DFT results

Within DFT-r2SCAN, K3Sb10Sn6TlZn7(11-20) [R3c] is found to have a surface energy γ of 0.37 J/m2.
Mg5Sb12Sn6Zn(106) [I-4] was studied in DFT-r2SCAN (remark: may be polar), where its surface energy γ equals 0.54 J/m2.
Al2Co2Fe4Si3Ti(0001) [P-3m1] (no spin) was studied in DFT-r2SCAN, where its surface energy γ equals 2.89 J/m2.
BaNa2O(001) [I4/mmm] was studied in DFT-r2SCAN, where its surface energy γ equals 0.22 J/m2.
Within DFT-r2SCAN, CdS(11-23) [R3m] is found to have a surface energy γ of 0.57 J/m2.
Within DFT-r2SCAN, AlCrGe(110) [Fdd2] is found to have a surface energy γ of 1.21 J/m2.
Within DFT-r2SCAN, GaLi2Zn(210) [P-43m] is found to have a surface energy γ of 0.94 J/m2.
Within DFT-r2SCAN, B4RuV(103) [Pmmn] is found to have a surface energy γ of 3.09 J/m2.